First-principles data

We ran PBEsol on BaAgSi6 in P4/mmm and found that its theoretical band gap is 0.00 eV.

We ran rMS-RPBEl on Mo2CrRuN4 in P3m1 and found that its theoretical band gap is 0.00 eV.

When Nb2N in I41/amd (on the lattice of Mo2N) is calculated with HSE06, the theoretical band gap is 0.00 eV. When unstrained Nb2N (phase not stated) is measured, the band gap is 0 eV (a metal, no gap).

When Mn2FeAs in F-43m (+1% uniaxial strain along [111]) is calculated with PBEsol+DMFT, the theoretical band gap is 0.00 eV.